Calculated properties

Q: What does the study of adsorption in HSE06 (starting from r2SCAN's structures) give for the (110) surface plane of Ru₂AlGe (ruthenium aluminum germanide) [Fm3̄m]?
A: The adsorption energy of H by HSE06 is -0.65 eV, the adsorption energy of CO by HSE06 is -2.137 eV and the adsorption energy of H less that of CO by HSE06 is 1.49 eV.

Q: What does r2SCAN's bands with HSE06's correction to the gap (with spin-orbit coupling) give for MgCdSe₂ (magnesium cadmium selenide) [P4̄m2] (temperature: 300, carriers: electrons, doping: 19)?
A: The calculated band gap with spin-orbit coupling is 2.38 eV.

Task: estimate the HSEsol result for Cd₈GeSi₈Sb₁₅ [C2].
Answer: calculated band gap 0.00 eV

Task: estimate the r²SCAN result for the (001) surface of ScMnGe2 [Pbam].
Answer: surface energy 1.13 J/m²